DFT results

Crystal; Space group; Case; Functional; Remark; Result
ordered Ti0.25Hf0.75S0.25Se1.75; #156; -; rVV10; without LO-TO splitting; highest-frequency Γ mode without LO–TO splitting 295 1/cm
ordered MgZn0.5Cd0.5TiO4; #44; -; r²SCAN+D3(BJ)-ATM; -; computed smallest valence-to-conduction band gap at the same k-point 2.701 eV
Ga4Pb3BaO10; #1; -; r²SCAN; -; V/N 15.4 Å^3/atom
ZnK3F6; #2; +3% biaxial strain in the (001) plane; r²SCAN; -; "E_strained − E_unstrained 1.518 meV per atom; mean in-plane stress σ_∥ (positive = tensile) 0.137 GPa"
IrLaP; #109; -; r²SCAN+SOC; -; electronic density of states near the Fermi level (within about 0.2 eV) 0.592 states/eV per atom
AlCdPSe; #160; -; GGA-PBEsol; -; formation energy -0.52 eV per atom
TiNb2Mo3; Amm2; -; r²SCAN; -; V/N 16.5 Å^3/atom
SnPb3SeTe3; #123; +1% biaxial strain in the (001) plane; r²SCAN; -; V/N 33.6 Å^3/atom